Calculated properties

* Pt₃Se₄S₂ in R3, 2D form, 2-layer slab: r2SCAN+D3(BJ)-ATM energy of cleavage 0.33 J/m²